{"formula": "Hf6C3O2N", "sg": "C2/m", "xc": "DFT-r2SCAN", "reflectivity at 450 nm [%]": 39, "reflectivity at 550 nm [%]": 69, "reflectivity at 633 nm [%]": 71, "reflectivity at 650 nm [%]": 72}
{"formula": "YCuP2", "sg": "Fmm2", "xc": "DFT-r2SCAN", "reflectivity at 450 nm [%]": 45, "reflectivity at 550 nm [%]": 43, "reflectivity at 633 nm [%]": 40, "reflectivity at 650 nm [%]": 40}
{"formula": "Pd8P2Te", "sg": "C2/m", "xc": "DFT-r2SCAN", "reflectivity at 450 nm [%]": 46, "reflectivity at 550 nm [%]": 49, "reflectivity at 633 nm [%]": 57, "reflectivity at 650 nm [%]": 58}
{"formula": "V3Co3Pt2", "sg": "Pmmm", "xc": "DFT-r2SCAN", "reflectivity at 450 nm [%]": 63, "reflectivity at 550 nm [%]": 62, "reflectivity at 633 nm [%]": 60, "reflectivity at 650 nm [%]": 59}
{"formula": "Ca2Pt2Ga3Sn", "sg": "Cm", "xc": "DFT-r2SCAN", "reflectivity at 450 nm [%]": 50, "reflectivity at 550 nm [%]": 51, "reflectivity at 633 nm [%]": 51, "reflectivity at 650 nm [%]": 52}
{"formula": "Nb2Se3", "sg": "P3m1", "xc": "r²SCAN+rVV10", "reflectivity at 450 nm [%]": 43, "reflectivity at 550 nm [%]": 38, "reflectivity at 633 nm [%]": 38, "reflectivity at 650 nm [%]": 38}
{"formula": "Ca10Sn6F", "sg": "I-42m", "xc": "DFT-r2SCAN", "reflectivity at 450 nm [%]": 51, "reflectivity at 550 nm [%]": 53, "reflectivity at 633 nm [%]": 49, "reflectivity at 650 nm [%]": 48}
{"formula": "SrPtCu2", "sg": "Pmmn", "xc": "DFT-r2SCAN", "reflectivity at 450 nm [%]": 50, "reflectivity at 550 nm [%]": 51, "reflectivity at 633 nm [%]": 55, "reflectivity at 650 nm [%]": 55}
{"formula": "WPd8", "sg": "I4/mmm", "xc": "DFT-r2SCAN", "reflectivity at 450 nm [%]": 70, "reflectivity at 550 nm [%]": 67, "reflectivity at 633 nm [%]": 68, "reflectivity at 650 nm [%]": 68}
{"formula": "Ba3Au2", "sg": "P-3m1", "xc": "DFT-r2SCAN", "reflectivity at 450 nm [%]": 32, "reflectivity at 550 nm [%]": 57, "reflectivity at 633 nm [%]": 60, "reflectivity at 650 nm [%]": 63}
{"formula": "CoMnTe", "sg": "F-43m", "xc": "DFT-r2SCAN", "reflectivity at 450 nm [%]": 48, "reflectivity at 550 nm [%]": 44, "reflectivity at 633 nm [%]": 40, "reflectivity at 650 nm [%]": 41}
{"formula": "In12GaBi3", "sg": "P4/mmm", "xc": "DFT-r2SCAN", "reflectivity at 450 nm [%]": 82, "reflectivity at 550 nm [%]": 80, "reflectivity at 633 nm [%]": 82, "reflectivity at 650 nm [%]": 83}
{"formula": "orthorhombic ditungsten carbide", "xc": "DFT-r2SCAN", "reflectivity at 450 nm [%]": 52, "reflectivity at 550 nm [%]": 50, "reflectivity at 633 nm [%]": 56, "reflectivity at 650 nm [%]": 58}
{"formula": "Mg2NiSn2", "sg": "C2/m", "xc": "DFT-r2SCAN", "reflectivity at 450 nm [%]": 58, "reflectivity at 550 nm [%]": 59, "reflectivity at 633 nm [%]": 56, "reflectivity at 650 nm [%]": 55}
{"formula": "CaPdSb", "sg": "Pnma", "xc": "DFT-r2SCAN", "reflectivity at 450 nm [%]": 38, "reflectivity at 550 nm [%]": 33, "reflectivity at 633 nm [%]": 25, "reflectivity at 650 nm [%]": 24}
{"formula": "ScPd2Ge", "sg": "Cmcm", "xc": "DFT-r2SCAN", "reflectivity at 450 nm [%]": 48, "reflectivity at 550 nm [%]": 49, "reflectivity at 633 nm [%]": 49, "reflectivity at 650 nm [%]": 49}
{"formula": "Ti5MnRu4", "sg": "P4/mmm", "xc": "DFT-r2SCAN", "reflectivity at 450 nm [%]": 61, "reflectivity at 550 nm [%]": 58, "reflectivity at 633 nm [%]": 57, "reflectivity at 650 nm [%]": 56}
{"formula": "Ca2RhSn2", "sg": "C2/m", "xc": "DFT-r2SCAN", "reflectivity at 450 nm [%]": 46, "reflectivity at 550 nm [%]": 46, "reflectivity at 633 nm [%]": 48, "reflectivity at 650 nm [%]": 48}
{"formula": "ScTi2InC", "sg": "P4/mmm", "xc": "DFT-r2SCAN", "reflectivity at 450 nm [%]": 57, "reflectivity at 550 nm [%]": 50, "reflectivity at 633 nm [%]": 47, "reflectivity at 650 nm [%]": 47}
{"formula": "BaTaP", "sg": "P4/nmm", "xc": "r²SCAN+rVV10", "reflectivity at 450 nm [%]": 40, "reflectivity at 550 nm [%]": 35, "reflectivity at 633 nm [%]": 32, "reflectivity at 650 nm [%]": 32}
{"formula": "CaTiPt", "sg": "P4/nmm", "xc": "DFT-r2SCAN", "reflectivity at 450 nm [%]": 34, "reflectivity at 550 nm [%]": 41, "reflectivity at 633 nm [%]": 51, "reflectivity at 650 nm [%]": 51}
{"formula": "Hf4ZrC5", "sg": "I4/m", "xc": "DFT-r2SCAN", "reflectivity at 450 nm [%]": 39, "reflectivity at 550 nm [%]": 43, "reflectivity at 633 nm [%]": 45, "reflectivity at 650 nm [%]": 46}
{"formula": "CaTiNi2", "sg": "P4/mmm", "xc": "DFT-r2SCAN", "reflectivity at 450 nm [%]": 39, "reflectivity at 550 nm [%]": 59, "reflectivity at 633 nm [%]": 52, "reflectivity at 650 nm [%]": 51}
{"formula": "zircon-type EuCrO4", "xc": "DFT-r2SCAN", "reflectivity at 450 nm [%]": 16, "reflectivity at 550 nm [%]": 15, "reflectivity at 633 nm [%]": 13, "reflectivity at 650 nm [%]": 13}
{"formula": "Hf3Cu2Zn4", "sg": "C2/m", "xc": "DFT-r2SCAN", "reflectivity at 450 nm [%]": 43, "reflectivity at 550 nm [%]": 51, "reflectivity at 633 nm [%]": 56, "reflectivity at 650 nm [%]": 57}
{"formula": "MgZnSi", "sg": "Pnma", "xc": "DFT-r2SCAN", "reflectivity at 450 nm [%]": 67, "reflectivity at 550 nm [%]": 58, "reflectivity at 633 nm [%]": 55, "reflectivity at 650 nm [%]": 55}
{"formula": "Pt2InSn", "sg": "Pmmn", "xc": "DFT-r2SCAN", "reflectivity at 450 nm [%]": 48, "reflectivity at 550 nm [%]": 58, "reflectivity at 633 nm [%]": 63, "reflectivity at 650 nm [%]": 62}
{"formula": "Cu2AlGeS4", "sg": "I-42m", "xc": "DFT-r2SCAN", "reflectivity at 450 nm [%]": 20, "reflectivity at 550 nm [%]": 28, "reflectivity at 633 nm [%]": 21, "reflectivity at 650 nm [%]": 22}
{"formula": "NbPd6Pt2", "sg": "C2/m", "xc": "DFT-r2SCAN", "reflectivity at 450 nm [%]": 65, "reflectivity at 550 nm [%]": 65, "reflectivity at 633 nm [%]": 65, "reflectivity at 650 nm [%]": 65}
{"formula": "Ca4YIn5", "sg": "P4/mmm", "xc": "DFT-r2SCAN", "reflectivity at 450 nm [%]": 59, "reflectivity at 550 nm [%]": 62, "reflectivity at 633 nm [%]": 60, "reflectivity at 650 nm [%]": 59}
{"formula": "PdAu", "sg": "Pm-3m", "xc": "DFT-r2SCAN", "reflectivity at 450 nm [%]": 52, "reflectivity at 550 nm [%]": 61, "reflectivity at 633 nm [%]": 66, "reflectivity at 650 nm [%]": 67}
{"formula": "BaIr2Ga3", "sg": "Cmcm", "xc": "DFT-r2SCAN", "reflectivity at 450 nm [%]": 45, "reflectivity at 550 nm [%]": 48, "reflectivity at 633 nm [%]": 53, "reflectivity at 650 nm [%]": 54}